Within r²SCAN+rVV10, Be2Li3NaTe4 in No. 8 is found to have a calculated band gap of 2.42 eV.